DFT results

Mo(211) (bcc) + 4.1 at./nm² Cl (random deposition + anneal), mean of 2 samples, 146 Å² surface cell by PBEsol + Boltzmann transport (remark: the same calculation in r2SCAN missed its lab check; the samples are probably one ordered structure) → diffuseness 1 - p of electron scattering (share of drift momentum lost, 0 if specular) 0.672, added resistivity times thickness per surface of a thick film (averaged over current directions) 7.49 μΩ cm nm, added resistivity times thickness per surface of a thick film (current along [1-1-1]) 6.76 μΩ cm nm, added resistivity times thickness per surface of a thick film (current along [01-1]) 8.21 μΩ cm nm
perovskite-phase BaTiO₃ with Hf occupying 7 of the Ti sites in 8 formula units, one quasi-random cell, stress-free, space group Pm-3m by DD-PBE0 on r2SCAN+rVV10 geometries (remark: not checked against measurements) → calculated band gap 4.73 eV
4H-SiC [P63mc], Al on Si's site next to interstitial H, 4H polytype, charge -1, spin 1/2, on the quasi-cubic site of Si, about Cs symmetry, nucleus: Si with 4 C at 1.88 to 1.89 Å, 3.98 Å from the atom with the most spin by PBEsol on HSE06 geometries (remark: this charge is never the stable one) → net spin on the atom (in its Voronoi cell) 0.016 electrons
dissociative electron capture by gaseous As₂H₄ to give AsH₂AsH + H⁻, parent molecule: diarsane by PBE0-D3(BJ)//ωB97X-D3(BJ) (remark: not checked against measurements) → thermochemical threshold energy at 0 K 2.37 eV
CH₂N* → CH₂* + N* on Ni(111) by r2SCAN+rVV10//rev-vdW-DF2 (remark: the same calculation in rev-vdW-DF2 missed its lab check) → activation barrier from the adsorbed reactant 1.57 eV
HN(CH3)2 adsorbed on Si-terminated TiSi(210) (axes b < c < a) by rev-vdW-DF2 → zero-point energy change on adsorption 0.07 eV, net Bader charge on the adsorbate 0.00 e, work function change on adsorption (one adsorbate per 0.97 nm²) -0.88 eV, highest harmonic wavenumber of the adsorbate 3318 cm-1
zirconium (Zr) [P6₃/mmc], one nitrogen atom captured by a single vacancy, N next to 5 Zr by RPBE on rescaled r2SCAN geometries (remark: not checked against measurements; a site further from the vacancy may bind it more) → binding energy of interstitial N to the vacancy (positive if they attract, without zero-point energy) -0.45 eV, binding energy of interstitial N to the vacancy (positive if they attract, with zero-point energy from r2SCAN) -0.44 eV
surface step MoCl₅* + SiH₃* → MoCl₄* + SiH₃Cl* on the silicon-terminated (112) face of tetragonal MoSi₂ by r2SCAN+rVV10//rev-vdW-DF2 (remark: this method puts whole depositions too far uphill) → reaction energy (each species adsorbed separately) 0.69 eV
AlCl₂⁻ + AsH₃ channel of dissociative attachment to AlCl₂(AsH₃) in the gas phase by r2SCAN-D4//ωB97X-D3(BJ) (remark: not checked against measurements) → thermochemical threshold energy at 0 K -1.65 eV
conversion of adsorbed WO₂(CH₃)Cl and adsorbed hydrogen into adsorbed WO₂Cl and adsorbed CH₄ on W(110) by r2SCAN+rVV10//rev-vdW-DF2 (remark: the same calculation in rev-vdW-DF2 missed its lab check; the saddle is only one stage's, and another may be higher; DFT didn't follow the whole path) → activation barrier from the separately adsorbed reactants 1.37 eV
polar orthorhombic (Pca21) Hf₀.₅Zr₀.₅O₂ with Ce on 6.25% of the cation sites, (001) film at 0% biaxial strain, one quasi-random Hf15Zr15Ce2O64 cell, single domain, axis 1 the long one and 3 along the polarization as counted from fluorite by r²SCAN (remark: not checked against measurements) → elastic constant C44 88 GPa, elastic constant C55 82 GPa, elastic constant C66 121 GPa
gas-phase reaction AlF3(OMe2) → AlF3 + Me2O by a collision-limit estimate on ωB97M(2)//PBE0-D3(BJ) (remark: not checked against measurements) → log10 of an upper bound on the high-pressure rate constant in s⁻¹ (200 °C) 1.3, log10 of an upper bound on the high-pressure rate constant in s⁻¹ (300 °C) 4.2, log10 of an upper bound on the high-pressure rate constant in s⁻¹ (400 °C) 6.1
O vacancy near the amorphous Al₂O₃/β-Ga₂O₃(-201) interface, 2.6 Å into the amorphous Al2O3 from interface 2, at a site bonded to 3 Al by HISS (remark: one site in one model; a metastable level in HSE06; the same calculation in HSE06 missed its lab check) → transition level above valence band of β-Ga2O3 (+1/0) 4.20 eV
aqueous oxidation of the Si-C bond of SiF3-CH3 (a cluster model of a low-k organosilicate) by peracetic acid, 3 further explicit waters, etchant at 1 mol/L, multistep oxidation by ωB97M-V/SMD//B3LYP-D4 (remark: this method missed its lab check) → Gibbs energy of the reactant complex relative to the separated reactants (25 °C) 25.0 kJ/mol, Gibbs energy of the first transition state relative to the separated reactants (2 Si-O bonds form and H transfer, 25 °C) 76.1 kJ/mol, Gibbs energy of the intermediate relative to the separated reactants (adduct, 25 °C) 52.1 kJ/mol, Gibbs energy of the product complex relative to the separated reactants (25 °C) -308.1 kJ/mol
aqueous cleavage of the Si-H bond of SiH(SiH3)2-H (a cluster model of silicon) by water (helped by F⁻), 3 further explicit waters, etchant at 1 mol/L, associative path by r2SCAN-D4/SMD//B3LYP-D4 (remark: this method missed its lab check; the change with temperature is unreliable) → log10 of the Eyring rate per bond in s⁻¹ (80 °C, 1 mol/L of etchant) -2.8
polar orthorhombic (Pca21) HfO2 with Zr on 50% of the cation sites, with the dopants filling adjacent cation planes in turn, normal to the polar phase's b axis, stress-free, Hf16Zr16O64 cell, lowest unconstrained path found for polarization reversal in 32 formula units by r²SCAN (remark: not checked against measurements) → switching barrier 63.5 meV per formula unit
a-Si:H (10% H, H₁₂Si₁₀₈ cell), one CH4 molecule, at one cell's lowest site, centred 2.53 Å from the nearest atom of the undisturbed glass, closest contact H to H 2.21 Å by r2SCAN+rVV10 (remark: not checked against measurements; a learned potential made the glass) → solution energy (from the free gas, negative if bound) -0.31 eV, zero-point correction to the solution energy 0.04 eV
gaseous OsF2⁺, sextet, cation of: osmium difluoride by r2SCAN-D4//ωB97X-D3(BJ) (remark: the doublet is spin-contaminated, so the true gap may differ much) → electronic energy of the doublet relative to the sextet 0.65 eV
amorphous InGaO_x (In/Ga = 1/1), O atom (bonded to 2 In and 1 Ga; 3.46 Å from the defect) at interstitial H (charge -1; as H on metal; nearest metals In at 1.7 Å, In at 2.0 Å, Ga at 3.2 Å, Ga at 3.5 Å and In at 3.5 Å) by HSE06 on r2SCAN geometries (remark: such values missed their lab check; a learned potential made the glass; usually not the lowest form at this charge; includes a lasting rearrangement of the glass) → quadrupole coupling C_Q of ¹⁷O 5.45 MHz
SiHF₃ adsorbed on Si-terminated TiSi₂(111) (Strukturbericht C54) by detailed balance with unit sticking on r2SCAN+rVV10//rev-vdW-DF2 (remark: the same calculation in rev-vdW-DF2 missed its lab check on binding energies; a pose with a barely broken bond is lower; some starts fell apart, so it may be short-lived) → log10 of the desorption rate constant in s⁻¹ (200 °C) 13.4, log10 of the desorption rate constant in s⁻¹ (300 °C) 13.6, log10 of the desorption rate constant in s⁻¹ (400 °C) 13.7
the gas-phase dissociative electron attachment e⁻ + AlHI → AlI⁻ + H by ωB97M-V//ωB97X-D3(BJ) (remark: not checked against measurements) → thermochemical threshold energy at 0 K 1.07 eV
Si vacancy with added 2 H near the interface of Si3N4 on Si(001), 3.8 Å into the Si from interface 1 by HSE (remark: one site in one model; the defect moves or rebonds away from this site; includes a wider rearrangement of the stack; not checked against measurements) → binding energy (positive if bound) relative to 2 free H atoms (charge 0 before and after) 5.57 eV, binding energy (positive if bound) relative to 2 free H atoms (charge -2 before and after) 5.07 eV, binding energy (positive if bound) relative to 2 free H atoms (Fermi level at mid-gap of Si) 5.57 eV, binding energy (positive if bound) relative to 2 free H atoms (Fermi level at the CBM of Si) 5.23 eV
gaseous WO(NH2), name: amidooxotungsten by CCSD(T)//ωB97X-D3(BJ) (remark: not checked against measurements) → vertical ionization energy 8.22 eV, vertical electron affinity 1.22 eV
cobalt disilicide (CoSi₂) [Fm-3m], suspended (111)-oriented film, 0.61 nm in thickness,, 6 atomic layers, both faces Si-terminated and cut 0.77 Å above the next Co layer, with 8.2 F atoms/nm² adsorbed in an ordered layer on the top face, 300 K, current along [1-21] by RPBE on rescaled r2SCAN geometries (remark: not checked against measurements) → ballistic conductance per width (Fermi level shifted by -0.2 eV) 5.67 G₀/nm, ballistic conductance per width (Fermi level shifted by -0.1 eV) 4.92 G₀/nm, ballistic conductance per width (Fermi level shifted by +0.1 eV) 4.65 G₀/nm, ballistic conductance per width (Fermi level shifted by +0.2 eV) 4.84 G₀/nm